Simulation summary

scalar-relativistic r2SCAN predicts that an isolated pair of neutral He and Y atoms (lowest electronic state found, spin-unrestricted) has a net number of unpaired spins (0.07 Å apart) of 5, a net number of unpaired spins (0.1 Å apart) of 5, a net number of unpaired spins (0.125 Å apart) of 5, a net number of unpaired spins (0.15 Å apart) of 3, a net number of unpaired spins (0.2 Å apart) of 5 and a net number of unpaired spins (0.25 Å apart) of 5. scalar-relativistic r2SCAN gives an isolated neutral Cu–Sn atom pair (lowest electronic state found, spin-unrestricted) a net number of unpaired spins (0.7 Å apart) of 1, a net number of unpaired spins (0.8 Å apart) of 1, a net number of unpaired spins (0.9 Å apart) of 1, a net number of unpaired spins (1 Å apart) of 1, a net number of unpaired spins (1.1 Å apart) of 3 and a net number of unpaired spins (1.2 Å apart) of 3. scalar-relativistic r2SCAN predicts that an isolated neutral Ru–Tl atom pair (lowest electronic state found, spin-unrestricted) (remark: spin-contaminated, so the true ground state's may differ) has a net number of unpaired spins (1.2 Å apart) of 1. scalar-relativistic LDA predicts that an isolated pair of neutral S and W atoms (lowest electronic state found, spin-unrestricted) (remark: unlike r2SCAN's) has a net number of unpaired spins (0.7 Å apart) of 0.00, a net number of unpaired spins (1.3 Å apart) of 2, a net number of unpaired spins (1.4 Å apart) of 2, a net number of unpaired spins (1.5 Å apart) of 2, a net number of unpaired spins (1.6 Å apart) of 2 and a net number of unpaired spins (1.8 Å apart) of 2.